First-principles data

HgZnO$_2$ in I$\bar{4}$2d, (1 1 0)-oriented surface, 5.3 Å thick | r2SCAN | mean nearest-neighbor separation 1.914 Å | film thickness t from the outermost nuclear positions 4.469 Å | shortest interatomic distance d$_{min}$ 1.831 Å
CaRh$_2$Al$_2$ in P4/nmm, (1 0 0)-oriented surface, 6.4 Å thick | r2SCAN | computed band gap 0.00 eV
Ca$_3$RhSn$_3$ in C2/m | PET-OMat-S (machine-learned potential) | min. optical phonon freq. at Γ (imag. as negative) 42.13 cm-1
Zr$_6$NiGe$_2$ in P$\bar{6}$2m | r2SCAN+rVV10 | density of states N(E) averaged over approximately E$_F$ ± 0.4 eV 1.013 states/eV per atom
LaOs4As12 in Im-3, neutral As-on-Os antisite, 34-atom cell | PBEsol | density of states N(E) averaged over approximately E$_F$ ± 0.4 eV 0.203 states/eV per atom
α-quartz GeO2 in P3121, (10-11) surface, 3.4 Å film | PBEsol | specific surface energy 1.11 J/m2
Np$_4$O$_4$I$_3$Br in I4mm | rev-vdW-DF2 (remark: doubtful) | density of states N(E) averaged over approximately E$_F$ ± 0.4 eV 1.793 states/eV per atom | degree of spin polarisation around E$_F$ 99.90 %
RbVP$_2$S$_7$ in C2, Br dopant on a S site (Br$_\text{S}$) (site 2 of 4), 1 out of 28 | HSE06 (remark: doubtful) | computed largest energy gap near the Fermi level 1.449 eV
MgPdNiO$_4$ in Imma, Ir dopant on a Pd site (Ir$_\text{Pd}$), 1 out of 4 | BLYP (remark: doubtful: it includes the strain energy of another functional's geometry) | substitution energy -1.08 eV
Sc$_3$RhAu$_2$ in P4/mmm, (1 1 0)-oriented surface, 9.3 Å thick | r2SCAN | mean nearest-neighbor separation 2.760 Å | film thickness t from the outermost nuclear positions 7.189 Å | shortest interatomic distance d$_{min}$ 2.583 Å
InGaTe$_3$ in P2$_1$/c, (0 0 1)-oriented surface, 5.5 Å thick | MACE-MPA-0 (machine-learned potential) | specific surface energy 0.14 J/m2
Sr2CeIrO6 in P21/c, (010) surface, 5.8 Å film | HSE06 (remark: doubtful: it includes the strain energy of another functional's geometry) | specific surface energy 1.08 J/m2